According to r2SCAN+rVV10, TlLuSe₂ (R3̄m, rhombohedral) has a heat of formation of -1.5 eV per atom.